Crystal & System & Method & Remark & Result \\
\hline
calcium-doped ZrO$_2$ in the polar Pca2_1 phase, Ca on 3.12% of cation sites with compensating V_O on 1.56% of O sites & (111) film, ε$_{xx}$ = ε$_{yy}$ = -2%, single SQS cell (Zr$_{31}$CaO$_{63}$) & DFT (PBEsol) & not checked against measurements & lattice constant a 5.214 Å; lattice constant b 5.024 Å; lattice constant c 5.061 Å \\
initially clean AlN(10$\bar{1}$0) with 3.2 adsorbed HBr molecules per nm² & 0.93 nm² surface cell & r2SCAN+rVV10 & - & mean Bader charge before the modification (surface Al bonded to 1 Br of the added atoms) 2.43 e; mean Bader charge after the modification (surface Al bonded to 1 Br of the added atoms) 2.47 e; mean length of the intact back bonds to N before the modification (surface Al bonded to 1 Br of the added atoms) 1.810 Å; mean length of the intact back bonds to N after the modification (surface Al bonded to 1 Br of the added atoms) 1.874 Å \\
a-Ga-Zn-O (cation ratio Ga:Zn = 1:1) & Ga atom (neighbours O at 1.87, 1.91, 1.93, 2.06 and 2.11 Å; nearest metal Zn at 2.91 Å; 2.4 Å from the defect) at an O vacancy holding one H (charge 0; as H on metal; the missing O was bonded to 2 Ga and 2 Zn; nearest metals Zn at 1.9 Å, Zn at 2.0 Å, Ga at 2.4 Å, Ga at 2.4 Å and Zn at 3.1 Å) & LAK on r2SCAN geometries & a learned potential made the glass; this form is never the stable one in HSE06 & net s spin on the atom (in its PAW sphere) 0.003 electrons; net p spin on the atom (in its PAW sphere) 0.005 electrons; net d spin on the atom (in its PAW sphere) 0.003 electrons \\
dissociation of adsorbed Ta(CH$_2$)(CH$_3$)$_2$Cl$_2$ into adsorbed Ta(CH$_3$)$_2$Cl$_2$ and CH$_2$ on the Si-terminated TaSi$_2$(10$\bar{1}$2) surface & - & harmonic transition-state theory on optB88-vdW//rev-vdW-DF2 & the same calculation in rev-vdW-DF2 missed its lab check on barriers; the barrier may be far too high, as the path may not begin at the reactant's lowest pose & log10 of the forward rate constant in s⁻¹ (200 °C) 3.4; log10 of the forward rate constant in s⁻¹ (300 °C) 5.0; log10 of the forward rate constant in s⁻¹ (400 °C) 6.2 \\